monoclinic ordered Hf₀.₅Ti₀.₅O₂ (C2/c); DFT (r2SCAN); density 7.66 g/cm³; cohesive energy 7.29 eV/atom [observed: Hf0.5Ti0.5O2 (Pbcn): density 7.21 g/cm³]
WRu2Os (Cmcm); DFT (r2SCAN); density 16.87 g/cm³; energy above competing phases 0 meV/atom; cohesive energy 7.22 eV/atom; states at Fermi level 0.91 per eV per atom
orthorhombic W₁₀Mo₅Tc₃PbSb (Amm2); r2SCAN+rVV10; density 14.67 g/cm³; energy above competing phases 47 meV/atom; cohesive energy 6.96 eV/atom; states at Fermi level 0.46 per eV per atom
monoclinic strontium bismuth nickel oxide Sr₂BiNiO₆ (P2₁/c); DFT (r2SCAN); density 6.98 g/cm³; energy above competing phases 77 meV/atom; cohesive energy 4.65 eV/atom
orthorhombic calcium hafnium nitride CaHf₂N₃ (Immm); DFT (r2SCAN); density 9.88 g/cm³; cohesive energy 6.67 eV/atom; states at Fermi level 0.193 per eV per atom
HfCd (P4mm); DFT (r2SCAN); density 11.33 g/cm³; energy above competing phases 10 meV/atom; cohesive energy 3.80 eV/atom; states at Fermi level 0.50 per eV per atom
orthorhombic rhenium ruthenium nitride Re₅RuN₂ (Pmc2₁); DFT (r2SCAN); density 18.22 g/cm³; energy above competing phases 25 meV/atom; cohesive energy 6.77 eV/atom; states at Fermi level 0.41 per eV per atom
V5O12 (P21/c); r2SCAN+U; density 2.97 g/cm³; energy above competing phases 28 meV/atom
tetragonal vanadium tungsten oxide VWO₅ (P4/n); r2SCAN+U+rVV10; density 5.80 g/cm³; energy above competing phases 57 meV/atom
orthorhombic intermetallic Zr₃NiBi₇ (Pnma); DFT (r2SCAN); density 10.68 g/cm³; energy above competing phases 62 meV/atom; cohesive energy 3.69 eV/atom; states at Fermi level 0.34 per eV per atom
cubic intermetallic Ti₂Co (Fd-3m); DFT-PBEsol; density 6.04 g/cm³; energy above competing phases -3 meV/atom; states at Fermi level 1.39 per eV per atom
triclinic Rb(HNO₃)₂(NO₃) (P1); r2SCAN+rVV10; density 2.38 g/cm³; energy above competing phases 9 meV/atom; cohesive energy 3.74 eV/atom
triclinic YSiTe₃ (P-1); r2SCAN+rVV10; density 4.93 g/cm³; energy above competing phases -21 meV/atom; cohesive energy 4.25 eV/atom
tetragonal cobalt zinc gallium silicide Co₅Zn₂GaSi₂ (P4mm); DFT (r2SCAN); density 8.28 g/cm³; energy above competing phases 16 meV/atom; cohesive energy 4.11 eV/atom; states at Fermi level 0.30 per eV per atom
cubic intermetallic Pt₃Al₇ (Im-3m); DFT (r2SCAN); density 7.73 g/cm³; energy above competing phases 62 meV/atom; cohesive energy 5.03 eV/atom; states at Fermi level 0.27 per eV per atom
antifluorite dimagnesium stannide (Fm-3m); DFT (r2SCAN); density 3.60 g/cm³; energy above competing phases -65 meV/atom; cohesive energy 2.49 eV/atom [observed: density 3.6 g/cm³ (300 K)]
tetragonal molybdenum osmium aluminum silicide MoOsAlSi₂ (I4mm); DFT (r2SCAN); density 9.06 g/cm³; cohesive energy 5.74 eV/atom; states at Fermi level 0.408 per eV per atom
tetragonal lanthanum tantalum oxide La₄Ta₂O₁₁ (P4₂/n); DFT (r2SCAN); density 7.25 g/cm³; energy above competing phases 23 meV/atom; cohesive energy 7.28 eV/atom
hexagonal TiB₃O₆ (P6₃/m); DFT (r2SCAN); density 2.43 g/cm³; energy above competing phases 45 meV/atom; cohesive energy 6.71 eV/atom
rhombohedral Rh₂Ir₇HgSn₈Bi₂ (R-3m); DFT (r2SCAN); density 12.38 g/cm³; energy above competing phases 38 meV/atom; cohesive energy 4.82 eV/atom; states at Fermi level 0.39 per eV per atom
V2W4O17 (P1); DFT (r2SCAN); density 5.62 g/cm³; energy above competing phases 27 meV/atom; cohesive energy 6.23 eV/atom
orthorhombic Cm₃TaO₇ (Pnma); DFT (r2SCAN); density 10.91 g/cm³; energy above competing phases -29 meV/atom; cohesive energy 7.05 eV/atom
orthorhombic K₃Sr₁₆Sm₅As₂S₂₂ (Immm); r2SCAN+rVV10; density 4.01 g/cm³; energy above competing phases 30 meV/atom
monoclinic BiCu₂₃GaAs₇S₃₂ (Cm); r2SCANh; density 4.63 g/cm³
tetragonal intermetallic Mn₂Ni₅Al (P4/mmm); DFT (r2SCAN); density 7.70 g/cm³; energy above competing phases 30 meV/atom; cohesive energy 4.49 eV/atom; states at Fermi level 0.45 per eV per atom
orthorhombic V₂O₅ (vanadia) (Fdd2); DFT (r2SCAN); density 2.36 g/cm³; energy above competing phases 52 meV/atom; cohesive energy 5.79 eV/atom [observed: V2O5 (Pmmn): cohesive energy 5.68 eV per atom (atomization enthalpy at 298 K, from measured heats, thermochemical cycle); V2O5 (rhombic, Pmmn): density 3.357 g/cm³ (291 K)]
ZrTaIr2GeSb (P-4m2); DFT (r2SCAN); density 12.09 g/cm³; cohesive energy 6.58 eV/atom
orthorhombic zinc gallium tin arsenide ZnGaSnAs₃ (Imm2); r2SCAN+rVV10; density 5.47 g/cm³; energy above competing phases 41 meV/atom; cohesive energy 3.17 eV/atom
orthorhombic strontium palladium oxide Sr₃PdO₄ (Pmm2); DFT (r2SCAN); density 5.69 g/cm³; energy above competing phases 44 meV/atom; cohesive energy 5.02 eV/atom
rhombohedral thallium bismuth oxide TlBiO₃ (R-3); r2SCAN+rVV10; density 8.33 g/cm³; energy above competing phases 166 meV/atom; cohesive energy 3.62 eV/atom
orthorhombic manganese aluminum boride Mn₃AlB₄ (Pmmm); DFT (r2SCAN); density 5.47 g/cm³; cohesive energy 5.14 eV/atom; states at Fermi level 0.309 per eV per atom
cubic barium platinum hafnium oxide Ba₂PtHfO₆ (Fm-3m); r2SCAN+rVV10; density 9.09 g/cm³; energy above competing phases -16 meV/atom; cohesive energy 6.20 eV/atom